Be4S3O [P-43m]
functional: RPA@r2SCAN
ΔH_mix relative to BeS (F4̄3m) and BeO (F4̄3m): 194.2 meV per atom